First-principles data

According to LAK on r2SCAN geometries, a Zn atom (bonded to 5 O at 1.94 to 2.22 Å) in amorphous InZnO_x (In/Zn = 1/2) (non-defective cell, melt-quench realization 1) (remark: such values missed their lab check; a learned potential made the glass) has an electric quadrupole interaction constant C_Q(⁶⁷Zn) of -29.5 MHz. At the rev-vdW-DF2//r2SCAN+rVV10 level, CF₃COOH on hydroxylated monoclinic ZrO₂(1̄11) with 4.5 bridging OH per nm² (molecularly adsorbed at 0.75 per nm²) (remark: not checked against measurements; at best metastable, as a reacted form is lower in r2SCAN+rVV10; a bond of the surface opens) shows an adsorbate binding energy Eb (more negative = stronger binding) of -1.19 eV.